DFT results

Task: estimate the WC result for Au3Cu in R-3m (remark: doubtful: it includes the strain energy of another functional's geometry).
Answer: heat of formation 0.02 eV atom⁻¹
Experimentally, Au3Cu (phase not stated) has a formation enthalpy of -16.1 kJ/mol, or -0.0417 eV/atom (298 K).

Q: What does MACE-MPA-0 (machine-learned potential) give for MgYPd5P2 in P4/mmm?
A: The heat of formation is -0.86 eV atom⁻¹.

Task: estimate the DFT-PBEsol result for Mo4As3P in Pm.
Answer: heat of formation -0.38 eV atom⁻¹

Task: estimate the PET-MAD-S 1.6 (machine-learned potential) result for PdAu5In2 in No. 55.
Answer: heat of formation -0.20 eV atom⁻¹

Q: What does DFT (r2SCAN) give for TaMo2B2 in P4/mbm?
A: The heat of formation is -0.49 eV atom⁻¹.

Task: estimate the SevenNet-l3i5 (machine-learned potential) result for MnAu2Ag6 in No. 12.
Answer: heat of formation -0.01 eV atom⁻¹

Task: estimate the MACE-MPA-0+D3(BJ) (machine-learned potential) result for a sheet of Sb4SeTe5 in P2/m (1 layer).
Answer: heat of formation -0.08 eV atom⁻¹

Task: estimate the DFT-PBEsol result for CsPdBr3 in No. 15.
Answer: heat of formation -1.07 eV atom⁻¹